SSeW (P-3m1), 2D sheet, 2 layers
functional: LDA
electron affinity: 3.33 eV

S3Sb4Se3, 2D sheet
functional: SCAN
electron affinity: 4.35 eV

GeN4Si2(010) surface (P2_1/m), 4.4 Å film
functional: HSE06@PBE
electron affinity: 4.86 eV

sapphire (Al2O3), (0001) facet, 8.8 Å film
functional: PBE
electron affinity: 1.84 eV
observed: Al2O3 (amorphous): electron affinity 3 eV

BiIn2Sb(11-20) surface (R3m), 9.5 Å film
functional: PBE+rVV10L
electron affinity: 3.98 eV

rock salt SSr(110) surface (Fm-3m), 4.2 Å film
functional: revPBE+D3(BJ)
electron affinity: 1.68 eV

AsMn2PS6 (Cm), 2D sheet, 1 layer
functional: LDA
remark: doubtful
electron affinity: 4.79 eV

Sn3S4Se2 (C2/m), sheet, 1 layer
functional: r2SCAN+D3(BJ)
electron affinity: 5.18 eV

monoclinic Ga2Se3(010) surface, 12.0 Å film
functional: r2SCAN+D3(BJ)
electron affinity: 4.08 eV

BN (P-6m2), sheet, 1 layer
functional: LDA
electron affinity: 1.45 eV
observed: BN (cubic, F-43m): electron affinity -0.3 eV

HgSe2Zn(11-20) surface (P3m1), 8.3 Å film
functional: revPBE
electron affinity: 4.20 eV

Al3Ga5Te4Se2S2, sheet
functional: HSE06+D3(BJ)
remark: doubtful
electron affinity: 3.65 eV